Simulation summary

[r²SCAN-D4/SMD//B3LYP-D4] the aqueous cleavage of the Si-Si bond of SiH(GeH3)2-SiH3 (a cluster model of SiGe) by water, 3 further explicit waters, in pure water, direct path with no adduct (remark: this method missed its lab check; the change with temperature is unreliable): log10 of the Eyring rate constant per bond (s⁻¹) in pure water at 80 °C = -9.7, log10 of the Eyring rate constant per bond (s⁻¹) in pure water at 160 °C = -6.9
[ωB97M-V/C-PCM//B3LYP-D4] aqueous cleavage of the Si-N bond of SiF2-NH in the ring SiF2NH(SiH2NH)2 (a cluster model of silicon nitride) by water, microsolvated by 3 additional waters, in pure water, associative channel (remark: this method missed its lab check; the change with temperature is unreliable; ωB97M-V's Si-N barriers are far below those from measured etch rates): log10 of the Eyring rate constant per bond (s⁻¹) in pure water at 80 °C = 1.8, log10 of the Eyring rate constant per bond (s⁻¹) in pure water at 160 °C = 2.0
[ωB97M-V/C-PCM//B3LYP-D4] cleavage of the Ge–Si bond by aqueous OH⁻ in the Ge(GeH3)(SiH3)(OH)-SiH3 cluster model of SiGe, 3 additional explicit water molecules, 1 M etchant, associative mechanism (remark: this method missed its lab check; the change with temperature is unreliable; ωB97M-V's barriers for Ge and SiGe are far above those from measured etch rates): log10 of the reaction rate per bond in 1/s from the Eyring equation at 80 °C with 1 M etchant = -1.4
[LC-ωPBE-D3(BJ)/SMD//B3LYP-D4] aqueous cleavage of the Si-H bond of Si(SiH3)(NH2)(OH)-H (a cluster model of silicon with nitrogen) by HF, 3 additional explicit water molecules, 1 M etchant, associative mechanism (remark: this method missed its lab check; the change with temperature is unreliable; probably overstates the barrier, as another protonated group would leave first): log10 of the reaction rate per bond in 1/s from the Eyring equation at 80 °C with 1 M etchant = -1.6
[r²SCAN-D4/SMD//B3LYP-D4] water-induced In–P bond scission in aqueous In(OH)2(H2O)-PH2 (a molecular model of InP), extra explicit H2O: 2, medium: pure water, reaction: hydrolysis (remark: this method missed its lab check; the change with temperature is unreliable; the metal has fewer neighbors than in many solids, so may react far more easily than its film; the metal may hold too few waters; ωB97M-V's barriers on metals are below measured ones): log10 of the Eyring rate constant per bond (s⁻¹) in pure water at 80 °C = 1.1, log10 of the Eyring rate constant per bond (s⁻¹) in pure water at 160 °C = 1.7
[ωB97M-V/C-PCM//B3LYP-D4] hydrolytic cleavage by liquid water of the Si–N bond in Si(OSiH3)(NH2)2-NHSiH3 (a molecular model of SiO_xN_y), microsolvated by 3 additional waters, in pure water, associative channel (remark: this method missed its lab check; the change with temperature is unreliable; ωB97M-V's Si-N barriers are far below those from measured etch rates): log10 of the Eyring rate constant per bond (s⁻¹) in pure water at 80 °C = -1.4, log10 of the Eyring rate constant per bond (s⁻¹) in pure water at 160 °C = -0.4
[LC-ωPBE-D3(BJ)/SMD//B3LYP-D4] reaction in which peracetic acid oxidizes the Ge–Si bond of the SiGe model cluster Ge(SiH3)F2–SiH3 in water, 3 extra explicit H2O, [etchant] = 1 M, multistep oxidation pathway (remark: this method missed its lab check; the change with temperature is unreliable; ωB97M-V's barriers for Ge and SiGe are far above those from measured etch rates): log10 of the reaction rate per bond in 1/s from the Eyring equation at 80 °C with 1 M etchant = -2.7
[PBE0-D3(BJ)/SMD//B3LYP-D4] the aqueous cleavage of the Si-O bond of Si(OH)-O at a corner of the prism Si6O9, on the edge between its two triangles, whose other corners bear H (a cluster model of SiO2) by HF, 3 further explicit waters, etchant at 1 mol/L, associative path (remark: this method missed its lab check; the change with temperature is unreliable): log10 of the reaction rate per bond in 1/s from the Eyring equation at 80 °C with 1 M etchant = 1.5
[LC-ωPBE-D3(BJ)/SMD//B3LYP-D4] reaction in which peracetic acid oxidizes the Si–Ge bond of the SiGe model cluster Si(GeH3)(OH)2–GeH3 in water, 3 extra explicit H2O, [etchant] = 1 M, multistep oxidation pathway (remark: this method missed its lab check; the change with temperature is unreliable; ωB97M-V's barriers for Ge and SiGe are far above those from measured etch rates): log10 of the reaction rate per bond in 1/s from the Eyring equation at 80 °C with 1 M etchant = -1.5
[ωB97M-V/C-PCM//B3LYP-D4] oxidation of the Si–Si bond in the silicon cluster model SiF3-SiH3 by HO2⁻ in aqueous solution, 3 extra explicit H2O, [etchant] = 1 M, multistep oxidation pathway (remark: this method missed its lab check; the change with temperature is unreliable): log10 of the reaction rate per bond in 1/s from the Eyring equation at 80 °C with 1 M etchant = 2.2
[LC-ωPBE-D3(BJ)/SMD//B3LYP-D4] reaction of H2PO4⁻(aq) with the low-k SiOCH model cluster Si(CH3)3-OSiH3 that cleaves the Si–O bond, with 3 extra water molecules treated explicitly, 1 mol L⁻¹ etchant, direct pathway involving no adduct (remark: this method missed its lab check; the change with temperature is unreliable): log10 of the reaction rate per bond in 1/s from the Eyring equation at 80 °C with 1 M etchant = -6.4, log10 of the reaction rate per bond in 1/s from the Eyring equation at 160 °C with 1 M etchant = -4.6
[r²SCAN-D4/SMD//B3LYP-D4] Zn–O cleavage by H3PO4(aq) in Zn(OH)(H2O)2–OGa(OH)2(H2O) (In, Ga, Zn or Sn oxide model cluster, e.g. for IGZO or ITO), 3 additional explicit waters, etchant concentration 1 mol/L, via initial coordination of the entering group to the metal (remark: this method missed its lab check; the change with temperature is unreliable; the metal has fewer neighbors than in many solids, so may react far more easily than its film; the metal may hold too few waters; ωB97M-V's barriers on metals are below measured ones; forms with a further bridge, which can be much lower, were left out): log10 of the reaction rate per bond in 1/s from the Eyring equation at 80 °C with 1 M etchant = 10.2, log10 of the reaction rate per bond in 1/s from the Eyring equation at 160 °C with 1 M etchant = 10.7
[ωB97M-V/C-PCM//B3LYP-D4] aqueous cleavage of the Ga-O bond of Ga(OH)2(H2O)-OZn(OH)(H2O)2 (a cluster model of an oxide of In, Ga, Zn or Sn, such as IGZO or ITO) by water, extra explicit H2O: 3, medium: pure water, reaction: hydrolysis (remark: this method missed its lab check; the change with temperature is unreliable; the metal has fewer neighbors than in many solids, so may react far more easily than its film; the metal may hold too few waters; ωB97M-V's barriers on metals are below measured ones; forms with a further bridge, which can be much lower, were left out): log10 of the Eyring rate constant per bond (s⁻¹) in pure water at 80 °C = 4.9, log10 of the Eyring rate constant per bond (s⁻¹) in pure water at 160 °C = 4.8
[r²SCAN-D4/SMD//B3LYP-D4] the aqueous cleavage of the Ge-N bond of Ge(OH)3-NH2 (a cluster model of the oxidised surface of a nitride of Ge) by H2O2 (keeping its O-O bond), 3 further explicit waters, etchant at 1 mol/L, associative path (remark: this method missed its lab check; the change with temperature is unreliable): log10 of the reaction rate per bond in 1/s from the Eyring equation at 80 °C with 1 M etchant = 6.5
[DLPNO-CCSD(T)/CBS//B3LYP-D4 plus ωB97M-V/SMD solvation] aqueous cleavage of the Si-C bond of Si(OH)3-CH2OH (a cluster model of a low-k film, as made or after a plasma) by OH⁻, 3 additional explicit water molecules, 1 M etchant, associative mechanism (remark: this method missed its lab check; the change with temperature is unreliable): log10 of the reaction rate per bond in 1/s from the Eyring equation at 80 °C with 1 M etchant = -4.4
[PBE0-D3(BJ)/SMD//B3LYP-D4] HF attack on an In(OH)2(H2O)-OIn(OH)2(H2O) cluster representing In2O3 with In–O bond rupture in aqueous medium, 3 additional explicit waters, etchant concentration 1 mol/L, via initial coordination of the entering group to the metal (remark: this method missed its lab check; the change with temperature is unreliable; the metal has fewer neighbors than in many solids, so may react far more easily than its film; the metal may hold too few waters; ωB97M-V's barriers on metals are below measured ones; forms with a further bridge, which can be much lower, were left out): log10 of the reaction rate per bond in 1/s from the Eyring equation at 80 °C with 1 M etchant = 5.9
[ωB97M-V/C-PCM//B3LYP-D4] Si-N bond breaking by acid hydrolysis (H3O⁺ in water, Si3N4 cluster model SiF3-NH2), 3 additional explicit water molecules, 1 M etchant, associative mechanism (remark: this method missed its lab check; the change with temperature is unreliable; probably too high, as the hydronium must stay beside the bond; ωB97M-V's Si-N barriers are far below those from measured etch rates): log10 of the reaction rate per bond in 1/s from the Eyring equation at 80 °C with 1 M etchant = 0.5, log10 of the reaction rate per bond in 1/s from the Eyring equation at 160 °C with 1 M etchant = 0.9
[LC-ωPBE-D3(BJ)/SMD//B3LYP-D4] aqueous cleavage of the Si-Cl bond of Si(SiH3)3-Cl (a cluster model of silicon after a halogen's etch) by water (helped by NH4⁺), with 3 extra water molecules treated explicitly, 1 mol L⁻¹ etchant, direct pathway involving no adduct (remark: this method missed its lab check; the change with temperature is unreliable): log10 of the reaction rate per bond in 1/s from the Eyring equation at 80 °C with 1 M etchant = 4.3
[LC-ωPBE-D3(BJ)/SMD//B3LYP-D4] the aqueous cleavage of the Ge-Ge bond of Ge(GeH3)(OH)2-GeH3 (a cluster model of germanium) by H3PO4, 3 further explicit waters, etchant at 1 mol/L, associative path (remark: this method missed its lab check; the change with temperature is unreliable; ωB97M-V's barriers for Ge and SiGe are far above those from measured etch rates): log10 of the reaction rate per bond in 1/s from the Eyring equation at 80 °C with 1 M etchant = -12.2, log10 of the reaction rate per bond in 1/s from the Eyring equation at 160 °C with 1 M etchant = -9.7
[LC-ωPBE-D3(BJ)/SMD//B3LYP-D4] breaking of the Si-C bond in a cluster model of SiCN, Si(NH2)3-CH2SiH3, on reaction with F⁻ in the aqueous phase, 3 additional explicit water molecules, 1 M etchant, associative mechanism (remark: this method missed its lab check; the change with temperature is unreliable): log10 of the reaction rate per bond in 1/s from the Eyring equation at 80 °C with 1 M etchant = -12.8
[PBE0-D3(BJ)/SMD//B3LYP-D4] NH3 attack on a Si(OH)2F-OSiH3 cluster representing SiO2 with Si–O bond rupture in aqueous medium, 3 additional explicit water molecules, 1 M etchant, associative mechanism (remark: this method missed its lab check; the change with temperature is unreliable): log10 of the reaction rate per bond in 1/s from the Eyring equation at 80 °C with 1 M etchant = -2.8
[r²SCAN-D4/SMD//B3LYP-D4] aqueous hydrolysis of the silicon model compound Si(OH)3-SiH3 at the Si-Si bond, microsolvated by 6 additional waters, in pure water, associative channel (remark: this method missed its lab check; the change with temperature is unreliable): log10 of the Eyring rate constant per bond (s⁻¹) in pure water at 80 °C = -0.8, log10 of the Eyring rate constant per bond (s⁻¹) in pure water at 160 °C = 0.0
[ωB97M-V/C-PCM//B3LYP-D4] aqueous-phase rupture of the Si–O linkage in Si(OH)3-OSiH3, a cluster mimicking SiO2, by HF2⁻ in the presence of NH4⁺, reactants plus 3 explicit H2O, preformed etchant complex conc. 1 M, associative mechanism (remark: this method missed its lab check; the change with temperature is unreliable): log10 of the Eyring rate constant per bond (s⁻¹) at 80 °C and 1 M preassociated etchant = 3.5
[r²SCAN-D4/SMD//B3LYP-D4] Ge-H scission by OH⁻ (aq., Ge(SiH3)3-H cluster for SiGe), with 3 extra water molecules treated explicitly, 1 mol L⁻¹ etchant, direct pathway involving no adduct (remark: this method missed its lab check; the change with temperature is unreliable; ωB97M-V's barriers for Ge and SiGe are far above those from measured etch rates): log10 of the reaction rate per bond in 1/s from the Eyring equation at 80 °C with 1 M etchant = -5.2
[r²SCAN-D4/SMD//B3LYP-D4] Si–O bond cleavage in Si(OH)3-OSiH3 (a cluster model of SiO2) by aqueous F⁻ in the presence of NH4⁺, reactants plus 3 explicit H2O, preformed etchant complex conc. 1 M, associative mechanism (remark: this method missed its lab check; the change with temperature is unreliable): log10 of the Eyring rate constant per bond (s⁻¹) at 80 °C and 1 M preassociated etchant = 3.3
[PBE0-D3(BJ)/SMD//B3LYP-D4] the aqueous cleavage of the Ga-As bond of Ga(OH)2(H2O)-AsH2 (a cluster model of GaAs) by HF, 3 further explicit waters, etchant at 1 mol/L, a path on which the metal first binds the new group (remark: this method missed its lab check; the change with temperature is unreliable; the metal has fewer neighbors than in many solids, so may react far more easily than its film; the metal may hold too few waters; ωB97M-V's barriers on metals are below measured ones): log10 of the reaction rate per bond in 1/s from the Eyring equation at 80 °C with 1 M etchant = 2.2
[LC-ωPBE-D3(BJ)/SMD//B3LYP-D4] breaking of the Si-Ge bond in a cluster model of SiGe, Si(GeH3)2F-GeH3, on reaction with F⁻ in the aqueous phase, 3 additional explicit water molecules, 1 M etchant, associative mechanism (remark: this method missed its lab check; the change with temperature is unreliable; ωB97M-V's barriers for Ge and SiGe are far above those from measured etch rates): log10 of the reaction rate per bond in 1/s from the Eyring equation at 80 °C with 1 M etchant = 0.3
[PBE0-D3(BJ)/SMD//B3LYP-D4] the aqueous cleavage of the Si-O bond of Si(CH3)2(OSi(CH3)3)-OSi(CH3)3 by OH⁻, 3 further explicit waters, etchant at 1 mol/L, associative path (remark: this method missed its lab check; the change with temperature is unreliable): log10 of the reaction rate per bond in 1/s from the Eyring equation at 80 °C with 1 M etchant = -3.6
[PBE0-D3(BJ)/SMD//B3LYP-D4] aqueous cleavage of the Si-H bond of Si(OSiH3)3-H (a cluster model of silicon's native oxide) by HF with acetic acid, reactants plus 3 explicit H2O, preformed etchant complex conc. 1 M, associative mechanism (remark: this method missed its lab check; the change with temperature is unreliable): log10 of the Eyring rate constant per bond (s⁻¹) at 80 °C and 1 M preassociated etchant = -0.3
[ωB97M-V/C-PCM//B3LYP-D4] Ga–O bond cleavage in Ga(OH)F(H2O)-OGa(OH)2(H2O) (a cluster model of Ga2O3) by HF together with H3O⁺ in aqueous solution, via initial addition of the incoming ligand to the metal, 1 M etchant as a preformed complex, 3 added explicit waters (remark: this method missed its lab check; the change with temperature is unreliable; the metal has fewer neighbors than in many solids, so may react far more easily than its film; the metal may hold too few waters; ωB97M-V's barriers on metals are below measured ones; forms with a further bridge, which can be much lower, were left out): log10 of the Eyring rate constant per bond (s⁻¹) at 80 °C and 1 M preassociated etchant = 1.9
[ωB97M-V/C-PCM//B3LYP-D4] F⁻-induced Si–Si bond scission in the silicon model cluster SiF3–SiH3 in water, 3 additional explicit water molecules, 1 M etchant, associative mechanism (remark: this method missed its lab check; the change with temperature is unreliable): log10 of the reaction rate per bond in 1/s from the Eyring equation at 80 °C with 1 M etchant = 2.0
[ωB97M-V/C-PCM//B3LYP-D4] aqueous cleavage of the Si-H bond of Si(OSiH3)2(SiH3)-H (a cluster model of silicon's native oxide) by water, microsolvated by 3 additional waters, in pure water, associative channel (remark: this method missed its lab check; the change with temperature is unreliable): log10 of the Eyring rate constant per bond (s⁻¹) in pure water at 80 °C = -4.3, log10 of the Eyring rate constant per bond (s⁻¹) in pure water at 160 °C = -2.9